Computed values

Compound & Space group & Case & Theory & Dilatation ΔV/V [%] \\
\hline
trigonal RuCo$_2$Si$_6$ & #164 & P = 20 GPa & PBE & -8.802 \\
Ag5FBr4 & I4/mmm & at 6 GPa & PBEsol & -9.024 \\
tetragonal LuPb$_2$AsO$_6$ & #123 & P = 5 GPa & r²SCAN & -3.159 \\
ScAl3N4 & P3m1 & at 8 GPa & PBEsol & -3.984 \\
BaPbSn2O6 & P4/mmm & at 15 GPa & PBEsol & -7.625 \\
Ta3Al3C5 & P63/mmc & at 15 GPa & PBEsol & -5.340 \\
rhombohedral BiSbTe$_3$ & #160 & P = 6 GPa & PBEsol & -8.402 \\
tetragonal Li$_2$BiNbSe$_6$ & #83 & P = 1 GPa & PBEsol & -1.698 \\
hexagonal TaNbC$_2$ & #174 & P = 10 GPa & PBE & -3.867 \\
tetragonal K$_2$ZrWO$_6$ & #123 & P = 9 GPa & r²SCAN & -4.688 \\
trigonal ScAlN$_2$ & #156 & P = 3 GPa & PBE & -1.851 \\
In3Al3P2Sb4 & P3m1 & at 2 GPa & r²SCAN & -3.290 \\
trigonal Ba$_2$SrO$_3$ & #164 & P = 1 GPa & PBE & -1.330 \\
rhombohedral CoAlO$_3$ & #148 & P = 6 GPa & PBEsol & -2.212 \\
Mo5B2Si & I4/mcm & at 5 GPa & PBEsol & -1.664 \\
hexagonal TaNbIn$_2$Se$_4$ & #187 & P = 1.5 GPa & PBEsol & -2.669 \\
tetragonal ZnSnO$_2$ & #99 & P = 4 GPa & rev-vdW-DF2 & -12.77 \\
tetragonal NbRu & - & P = 5 GPa & PBEsol & -1.859 \\
trigonal TaNbSeSTe$_2$ & #156 & P = 8 GPa & r2SCAN+D3(BJ) & -12.02 \\
tetragonal Ca$_2$TiZrO$_6$ & #123 & P = 4 GPa & r²SCAN & -2.105 \\
hexagonal Ga$_2$NCl & #187 & P = 2 GPa & rev-vdW-DF2 & -7.489 \\
hexagonal Li$_2$AgNbO$_4$ & #187 & P = 8 GPa & PBEsol & -9.578 \\
tetragonal BaCrSb$_2$ & #139 & P = 6 GPa & PBE & -11.09 \\
tetragonal Pb$_2$HfZrO$_6$ & #123 & P = 16 GPa & PBE & -7.945 \\
tetragonal Sn$_3$Zn$_3$As$_4$ & #111 & P = 2 GPa & PBE & -3.843 \\
tetragonal InAuO & #111 & P = 4 GPa & PBEsol & -5.078 \\
barium strontium hafnium oxide (BaSrHf₂O₆) & P4/mmm & P = 9 GPa & r²SCAN & -4.484 \\
tetragonal Na$_2$Pb$_2$Cl$_3$I$_3$ & #115 & P = 1 GPa & PBE & -5.281 \\
GaSc3O6 & R-3 & at 6 GPa & PBE & -4.016 \\
Ga2SeS & R3m & at 1.5 GPa & PBE+D3(BJ) & -4.108 \\
Mg4CBr4 & I4/mmm & at 1.5 GPa & r²SCAN & -2.466 \\
trigonal AuCu$_5$Sn$_6$ & #164 & P = 8 GPa & r²SCAN & -7.205 \\